Q: What does r²SCAN+rVV10 with HSE06 band edges give for the Mo(110)/PbF$_2$(111) interface?
A: The n-type barrier height is 2.11 eV.

Q: What does r²SCAN with HSE06 band edges give for a NiSi contact on N-terminated diamond(111) (remark: this method failed its lab check)?
A: The n-type barrier height is 0.82 eV and the p-type barrier height is 4.47 eV.

Q: What does r²SCAN with HSE06 band edges give for Ga on O-terminated diamond(111) (remark: this method failed its lab check)?
A: The n-type barrier height is 3.97 eV and the p-type barrier height is 1.33 eV.

Q: What does r²SCAN with hybrid band edges give for an amorphous Al$_2$O$_3$/1L MoSe$_2$ gate stack (remark: a learned potential made the glass; this method failed its lab check)?
A: The conduction band discontinuity (Al$_2$O$_3$ relative to MoSe$_2$) is 1.674 eV and the valence band discontinuity (barrier for holes) is 3.777 eV.

Q: What does r²SCAN with HSE06 band edges give for a WNi$_4$ contact on N-terminated diamond(001) (remark: this method failed its lab check)?
A: The n-type barrier height is 2.51 eV and the p-type barrier height is 2.79 eV.

Task: estimate the r²SCAN+rVV10 with HSE06 band edges result for the Pd(001)/Na$_2$O(111) interface.
Answer: n-type barrier height 2.53 eV

Task: estimate the r²SCAN with HSE06 band edges result for an Er$_3$Si$_5$ contact on Si(111), with segregated Pt (remark: this method failed its lab check; 4f levels left out).
Answer: n-type barrier height 0.10 eV and p-type barrier height 1.02 eV

Task: estimate the r²SCAN+rVV10 with HSE06 band edges result for the Be(0001)/β-gallia-type Ga$_2$O$_3$(100) interface.
Answer: n-type barrier height 0.65 eV